LDA run on trigonal K3HCl2 in P-3m1, no. 164 finished: computed Eg = 3.2 eV
r2SCAN+D3(BJ) run on CaThI4Br2 in C2 finished: ΔHf = -2.0 eV per atom
evGW0@r2SCAN run on rhombohedral ordered MgS0.5Te0.5 in R3m, no. 160 finished: computed Eg^dir = 3.194 eV
PET-OMat-S (machine-learned potential) run on hexagonal RuGa2Al6 in P-62m, no. 189 finished: average volume per atom = 16 Å³ per atom
PET-OMAD-S (machine-learned potential) run on tetragonal InAl4N2As3 in I-4m2, no. 119 finished: compression modulus = 95 GPa
PBEsol run on SrCaLa2Rh in P4/mmm finished: elastic stiffness c33 = 54.49 GPa, elastic stiffness c44 = 13.27 GPa, direction-averaged Drude plasma frequency = 2.732 eV, ωp (basal plane) = 2.885 eV, Drude plasma frequency for light polarized along c = 2.397 eV, direction-averaged ρλ = 22.71 10⁻¹⁶ Ω m²
SevenNet-0 (machine-learned potential) run on tetragonal Li2CdI4 in P-42m, no. 111, +2.4% biaxial strain in the (001) plane, other dimensions held finished: energy difference ΔE with respect to the unstrained lattice = 2.200 meV atom⁻¹, average of the two in-plane principal stresses (tension taken as positive) = 0.376 GPa
PBEsol run on tetragonal Ga2STe2 in I41md, no. 109 (remark: without LO-TO splitting) finished: highest-frequency Γ mode without LO–TO splitting = 361 1/cm
SCAN+rVV10 run on cubic BaLa3Pd in Pm-3m, no. 221, on the lattice of BaSr3Pd finished: density of states N(E) averaged over approximately EF ± 0.2 eV = 2.214 states/eV per atom
PBEsol run on RbMgCuSe2 in P2/c, on the lattice of KMgCuSe2 (remark: without LO-TO splitting) finished: highest-frequency Γ mode without LO–TO splitting = 337 1/cm
LDA run on orthorhombic FeIr5 in Cmmm, no. 65, -1.2% uniaxial strain along [100] finished: density of states N(E) averaged over approximately EF ± 0.4 eV = 1.149 states/eV per atom, highest spin moment of any atom = 1.296 μB
PBEsol run on orthorhombic MgLuAlO4 in Imma, no. 74, -1% uniaxial strain along [010] finished: average volume per atom = 11 Å³ per atom
LDA run on Al2GeTe in I-42d finished: computed Eg = 1.0 eV
PBEsol run on monoclinic ordered Cd0.4Hg0.4Zn0.2Se in Cm, no. 8, +1.5% biaxial strain in the (001) plane, other dimensions held finished: wavenumber of the lowest-lying optical phonon at the Brillouin zone centre (negative if imaginary) = 25.01 1/cm
PBEsol run on Cs2CaMgSb2 in P-4m2 finished: compression modulus = 19 GPa
r2SCAN run on orthorhombic Al2B3N5 in Imm2, no. 44, at 6 GPa finished: average volume per atom = 7 Å³ per atom
r2SCAN run on monoclinic Al6C3TeS2 in C2, no. 5 finished: average volume per atom = 16 Å³ per atom
r2SCAN run on TaCr2 in Fd-3m, +1% uniaxial strain along [111] finished: density of states N(E) averaged over approximately EF ± 0.2 eV = 0.857 states/eV per atom, energy difference ΔE with respect to the unstrained lattice = 1.086 meV atom⁻¹, uniaxial stress (+ tensile, − compressive) = 2.558 GPa
HISS+SOC run on monoclinic Cu2CdSiSe2Te2 in C2, no. 5 finished: electron band mass = 0.15 m0
sX-LDA run on orthorhombic PtCu2Al4 in Cmmm, no. 65 finished: density of states N(E) averaged over approximately EF ± 0.2 eV = 0.153 states/eV per atom
PBEsol run on YCuMnGe2 in I-4m2 finished: elastic stiffness c13 = 84.29 GPa, elastic stiffness c33 = 177.2 GPa, elastic stiffness c44 = 63.28 GPa, highest spin moment of any atom = 2.884 μB, ν_VRH = 0.280, longitudinal wave speed cL in a polycrystal = 5.110 km/s
PET-OMAD-S (machine-learned potential) run on orthorhombic ordered Ge0.25Si0.75O2 in Pmmm, no. 47 finished: average volume per atom = 8 Å³ per atom
r2SCAN run on Ti3O4 in I4/mmm finished: density of states N(E) averaged over approximately EF ± 0.2 eV = 0.302 states/eV per atom
vdW-DF3-opt1 run on Ti2PdZn in I4/mmm finished: density of states N(E) averaged over approximately EF ± 0.2 eV = 1.096 states/eV per atom, ⟨vF⟩ = 3.810 10⁵ m/s